Simulation summary

With HSE12, we obtain for Cd3HgMg2O6 (P1) (remark: doubtful: it includes the strain energy of another functional's geometry) a Hg2MgO3–Cd2MgO3 mixing energy (Cmc21 endmembers as reference) of -1.268 meV/atom.

Calculations on CdHg3Mg2O6 (P1) with HSE12 (remark: doubtful: it includes the strain energy of another functional's geometry) yield a Hg2MgO3–Cd2MgO3 mixing energy (Cmc21 endmembers as reference) of -1.202 meV/atom.